zirconium titanium nitride ZrTi₃N₂ (Amm2), Vac_Ti[0] (site 2 of 2), supercell size: 24 atoms by hybrid DFT (HSE06) => electronic density of states near the Fermi level (within about 0.4 eV) 0.394 states/eV per atom
ScO (R-3m), (11-20) surface, 6.6 Å film by DFT-PBEsol => specific surface energy 1.11 J/m^2
Ta₂Co₃Au₂ intermetallic (R3̄m), (0001) surface, slab thickness = 6.6 Å by DFT (LDA) => magnetic moment per atom 0.14 μ_B/atom
Al₃AsPSb (C222) by DD-r2SCANH => computed max. energy gap near E_F 1.778 eV, computed HOMO-LUMO gap 1.778 eV
Zr₃ZnIn₂ intermetallic (P4/mmm), Hᵢ[0], 24 atoms per supercell, pure elements as reference by DFT-PBEsol (remark: doubtful) => defect formation enthalpy ΔH_f -0.01 eV
AsSiTe₂Ti₂ (P4̄m2) by r2SCAN-L => computed bandgap energy 0.00 eV
Y₆In₅Ga intermetallic (C2/m), Y_In[0] (site 2 of 3), 36 atoms per supercell, pure elements as reference by hybrid DFT (HSE06) (remark: doubtful: it includes the strain energy of another functional's geometry) => defect formation enthalpy ΔH_f 0.92 eV
Pb₅SSe₃Te(100) surface (I4mm), slab thickness = 4.3 Å by DFT (r2SCAN) => VBM depth below vacuum 4.97 eV
palladium antimonide Pd₃Sb₂ (Ibam), (010) surface, slab thickness = 21.7 Å by DFT (r2SCAN) => electronic density of states near the Fermi level (within about 0.2 eV) 0.379 states/eV per atom
barium lanthanum zinc sulfide BaLa₂ZnS₅ (I4/mcm), Hf_La, substitution level 1/8 by PBEsol+U (remark: doubtful) => total spin moment m_s of the cell 0.097 μB, largest on-site spin moment 0.035 μB
hafnium zirconium nitride HfZr₅N₅ (C2/m), (100) surface, slab thickness = 14.5 Å by r2SCAN+SOC => computed bandgap energy 0.00 eV
Pb₃S₂Se(010) surface (P2₁/m), slab thickness = 12.0 Å by DFT-PBEsol => VBM depth below vacuum 4.40 eV